{"compound": "15 nm Si with [P] = 6×10²⁰ cm⁻³ on a background of [B] = 3×10¹⁸ cm⁻³ (anneal: 1250 °C, 0.2 s, interstitial multiplier 0.5)", "method": "VASP (LDA)", "drive-in [nm]": 44.0, "sheet resistance [Ω/sq]": 148, "slope at the junction [nm/decade]": 5.27, "active dopant at the surface [10¹⁹ cm⁻³]": 26.9}